Simulation summary

| compound | symmetry | case | functional | remark | result |
|---|---|---|---|---|---|
| the reactant complex of the gas-phase ligand exchange AlH(CH3)2 + TiCl4 → AlH(CH3)Cl + Ti(CH3)Cl3 | - | singlet | ωB97M-V//ωB97X-D3(BJ) | not checked against measurements | enthalpy relative to the separated reactants at 298 K -80.0 kJ mol⁻¹ |
| NbN | P-6m2 | Ni on N's site | PBEsol on r2SCAN geometries | not checked against measurements | dissolution energy of Ni with bulk Ni and N2 as reference states 7.28 eV |
| rutile TiO2 | P42/mnm | Pt on Ti's site, charge -1, spin 1/2, about D2h symmetry, nucleus: Ti with 6 O at 1.91 to 2.01 Å, 2.95 Å from the atom with the most spin, mean of 2 alike | HSE06 | not checked against measurements | quadrupole coupling constant eQV_zz/h for titanium-47 18.6 MHz; quadrupolar asymmetry parameter ηQ 0.76 |
| aluminium | Fm-3m | point defect Ar_i, minimum-energy Ar_Al kick-out configuration, Ar adjacent to 15 Al, Al host atoms displaced from lattice sites | r²SCAN | - | QTAIM atomic charge q(Ar) -0.27 e; volume of the Ar atom's Bader basin 17.7 Å3 |
| monoclinic HfO2 | P21/c | Ba on Hf's site next to F on O's site, on the O site with 3 Hf neighbours at a mean 2.08 Å, net spin 1 μB at charge +2 and 0 μB at charge +1 | DD-r2SCAN | from an extrapolated curve; such values missed their lab check | reorganisation energy λ for q = +2, starting at the q = +1 equilibrium geometry 1.23 eV; HR factor, q = +2, starting at the q = +1 geometry 42 |
| CH2CO* on Rh(100) | - | - | detailed balance with unit sticking on rev-vdW-DF2 | this method missed its lab check on binding energies | log10 k_des (s⁻¹) at 200 °C -5.3; log10 k_des (s⁻¹) at 300 °C -1.2; log10 k_des (s⁻¹) at 400 °C 1.6 |
| monoclinic zirconium(IV) oxide | P21/c | N_O–Ti_Zr complex, charge state -1, at the O site coordinated by 4 Zr at 2.15–2.27 Å | r²SCAN | such values missed their lab check, which had only other elements | initial-state chemical shift of the zirconium 3d binding energy for one atom 2.6 Å from the centre of the defect, referenced to the perfect lattice -0.46 eV; initial-state chemical shift of the zirconium 3d binding energy for one atom 2.8 Å from the centre of the defect, referenced to the perfect lattice -0.46 eV; initial-state chemical shift of the zirconium 3d binding energy for one atom 3.0 Å from the centre of the defect, referenced to the perfect lattice -0.25 eV |
| amorphous InZnO_x (In/Zn = 1/3) | - | O atom (bonded to 4 Zn at 1.90 to 2.05 Å), defect-free quenched configuration #7 | LAK on r2SCAN geometries | such values missed their lab check; a learned potential made the glass | NQCC C_Q for ¹⁷O 1.59 MHz |